## Ni7Ge3 [Cmmm]
r2SCAN results
magnetic moment: 0.00 Bohr magnetons per atom

## ordered SiSe0.5S1.5 [C2]
r2SCAN results
E_f: -0.67 eV atom⁻¹

## In3Al3SiS8 [P222], spin polarisation off
r2SCAN+rVV10 results
E_f: -0.93 eV atom⁻¹

## Na3LaAs2 [P-3m1], (0001) slab
r2SCAN results
surface formation energy: 0.38 J/m^2